{"formula": "Ag2ZnSnTe3S", "sg": "Cm", "case": "(010) surface, ending in Ag over Te and, on the other side, ending in ZnSnTeS over Ag", "xc": "r2SCAN+rVV10", "mean E_surf [J/m^2]": 0.45, "mean direction-averaged surface stress (tensile positive) [N/m]": 0.9}
{"formula": "D022 VNi3", "case": "(101) slab, terminated by Ni over Ni and V and, on the other side, terminated by Ni over V", "xc": "r2SCAN meta-GGA", "mean E_surf [J/m^2]": 3.18, "mean direction-averaged surface stress (tensile positive) [N/m]": 2.8}
{"formula": "spinel zinc aluminum selenide", "case": "(100) slab, terminated by a half layer of Zn over 2 Se", "xc": "r2SCAN meta-GGA", "mean E_surf [J/m^2]": 0.48, "energy of filled surface states above the top of the valence band [eV]": 0.65, "energy of the lowest unoccupied surface state below the CBM [eV]": 0.30, "mean direction-averaged surface stress (tensile positive) [N/m]": 0.6}
{"formula": "(H3O)CdCl3", "sg": "Pnma, No. 62", "case": "(001) slab, terminated by H2Cl over O and, on the other side, terminated by Cl over Cl and Cd", "xc": "r2SCAN+rVV10", "mean E_surf [J/m^2]": 0.22, "energy of the lowest unoccupied surface state below the CBM [eV]": 0.14, "mean direction-averaged surface stress (tensile positive) [N/m]": 0.3}
{"formula": "Ti4ZnN2", "sg": "Cmcm, No. 63", "case": "(010) slab, terminated by 2 Ti over Ti and, on the other side, terminated by Ti over Zn", "xc": "r2SCAN meta-GGA", "mean E_surf [J/m^2]": 2.66, "mean direction-averaged surface stress (tensile positive) [N/m]": 1.2}
{"formula": "AgCuPSe4", "sg": "I-4, No. 82", "case": "(001) slab, terminated by a half layer of P over 2 Se", "xc": "r2SCAN+rVV10", "mean E_surf [J/m^2]": 0.45, "mean direction-averaged surface stress (tensile positive) [N/m]": 0.7}
{"formula": "Cu2AlBS4", "sg": "I-4, No. 82", "case": "(102) slab, terminated by S over Cu2AlBS2", "xc": "r2SCAN meta-GGA", "mean E_surf [J/m^2]": 0.59, "energy of filled surface states above the top of the valence band [eV]": 0.38, "energy of the lowest unoccupied surface state below the CBM [eV]": 0.69, "mean direction-averaged surface stress (tensile positive) [N/m]": 0.2}
{"formula": "LaIrAs", "sg": "I4_1md, No. 109", "case": "(112) slab, terminated by Ir over La and, on the other side, terminated by As over La", "xc": "r2SCAN meta-GGA", "mean E_surf [J/m^2]": 0.98, "mean direction-averaged surface stress (tensile positive) [N/m]": 0.9}
{"formula": "NiSi2P3", "sg": "Imm2, No. 44", "case": "(031) slab, terminated by P over 2 P and, on the other side, terminated by NiSi2 over 2 P", "xc": "r2SCAN meta-GGA", "mean E_surf [J/m^2]": 0.96, "mean direction-averaged surface stress (tensile positive) [N/m]": 0.5}
{"formula": "CaRu2GeP", "sg": "I4mm, No. 107", "case": "(001) slab, terminated by a half layer of Ca over P and, on the other side, terminated by a half layer of Ca over Ge", "xc": "r2SCAN meta-GGA", "mean E_surf [J/m^2]": 0.96, "mean direction-averaged surface stress (tensile positive) [N/m]": 0.1}
{"formula": "Sm2Co7B3", "sg": "P6/mmm, No. 191", "case": "(10-11) slab, terminated by Sm over CoB and 3 Co and, on the other side, terminated by CoB over 3 Co", "xc": "r2SCAN meta-GGA", "mean E_surf [J/m^2]": 2.28, "mean direction-averaged surface stress (tensile positive) [N/m]": 1.4}
{"formula": "Ti3AlC4", "sg": "Pm-3m, No. 221", "case": "(210) slab, terminated by Ti2C2 over TiAlC2 and, on the other side, terminated by TiAlC2 over Ti2C2", "xc": "r2SCAN meta-GGA", "mean E_surf [J/m^2]": 2.49, "mean direction-averaged surface stress (tensile positive) [N/m]": 1.5}